Computed values

Compound  Symmetry  Case  Method  Result
Mg$_2$PBr  #33  -  DFT-r2SCAN  mean atomic volume 27 Å³ per atom
In$_2$Cu$_6$Sc$_2$Ba$_3$O$_5$  #25  -  DFT-r2SCAN  magnetic moment per atom 0.0 μB/atom
Pd$_4$La$_3$Se  #123  -  DFT-r2SCAN  shear modulus μ 35 GPa; elastic modulus 92 GPa
TiNbIr3  I4mm  (001) surface, slab: large  BEEF-vdW, on RPBE's structures  E$_{ads}$(H) from BEEF-vdW -0.12 eV